Formula, Space group, System, Theory, Remark, Formation energy [eV]
YSeF (yttrium selenide fluoride), "Pnma, #62", "V_{Y}[0] center, relative to the pure elements, supercell of 24 atoms", DFT (PBEsol), "doubtful: the cell, or its vacuum, may be too small for this result", 7.91
HfZr3N2, "P-3m1, #164", "Zr_{Hf}[0] center, relative to the pure elements, supercell of 36 atoms", rMS-RPBEl, doubtful: it includes the strain energy of another functional's geometry, 0.03